{"compound": "RhAl", "space_group": "Pm-3m", "system": "I trapped at a vacancy of Rh, I next to 8 Al and 6 Rh", "method": "r2SCAN", "partial charge on iodine from Bader analysis [e]": -0.98, "volume of the I atom's Bader basin [Å³]": 23.2}
{"compound": "ruthenium aluminide (RuAl)", "space_group": "Pm-3m", "system": "I hopping between interstitial positions, at rest I takes a site of Al and pushes that atom out, at the highest saddle for diffusion in three dimensions, I next to 4 Ru and 4 Al, host Ru displaced off the lattice sites", "method": "r2SCAN", "partial charge on iodine from Bader analysis [e]": -0.73, "volume of the I atom's Bader basin [Å³]": 20.2}
{"compound": "bare (100) face of TiN", "system": "I atom (in I3Si; bonded to Si) of reacted SiI4 (split into I3Si (on Ti) and I (on Ti)), coverage 0.86 per nm²", "method": "r²SCAN on r²SCAN+rVV10 geometries", "remark": "other products may be lower; a charge-transfer final state, so the main line may lie higher", "Bader charge on I in the core-hole state, including the charge of the hole [e]": 0.02, "gain in QTAIM electron population of the adsorbate due to the core hole (exaggerates the charge transfer)": 0.72}
{"compound": "cobalt monosilicide (CoSi)", "space_group": "P213", "system": "I bound to the Si vacancy, I next to 7 Co and 6 Si", "method": "r2SCAN", "partial charge on iodine from Bader analysis [e]": -0.03, "volume of the I atom's Bader basin [Å³]": 16.2}
{"compound": "α-cristobalite SiO2(101) surface with 4.9 single silanol groups per nm²", "system": "I atom (in a molecule with no bond to the surface; bonded to 5 F) of intact adsorbed IF5, coverage 0.61 per nm²", "method": "r²SCAN on r²SCAN+rVV10 geometries", "ground-state QTAIM charge of I [e]": 3.07, "Bader charge on I in the core-hole state, including the charge of the hole [e]": 2.92, "gain in QTAIM electron population of the adsorbate due to the core hole (exaggerates the charge transfer)": 0.18}
{"compound": "O-covered Ir(111) (0.25 ML, fcc sites, 2×2)", "system": "I atom (bonded to 3 Ir of the surface) of reacted TiI4 (split into I3Ti (on Ir and O) and I (on Ir)), coverage 0.98 per nm²", "method": "r²SCAN on r²SCAN+rVV10 geometries", "remark": "other products may be lower", "ground-state QTAIM charge of I [e]": 0.10, "Bader charge on I in the core-hole state, including the charge of the hole [e]": 0.21, "gain in QTAIM electron population of the adsorbate due to the core hole (exaggerates the charge transfer)": 0.92}
{"compound": "RuSi", "space_group": "Pm-3m", "system": "interstitial I, most stable site, I takes a site of Si and pushes that atom out, I next to 8 Ru and 7 Si, host Si displaced off the lattice sites", "method": "r2SCAN", "partial charge on iodine from Bader analysis [e]": 0.18, "volume of the I atom's Bader basin [Å³]": 16.2}